Compound	Symmetry	Method	Equilibrium volume predicted by a machine-learned interatomic potential [Å3/atom]	ML-potential energy of formation for structures optimised with the same potential [eV atom⁻¹]	ΔE_MLIP vs. competing phases (all phases MLIP-relaxed) [meV atom⁻¹]
Sn5W8O22	P6_3/m	the learned potential PET-MAD, at its own relaxed structure and not DFT's	13.66	-1.957	27
Ta2Fe11Al13	P1	the learned potential PET-OMATPES, at its own relaxed structure and not DFT's	13.41	-0.152	127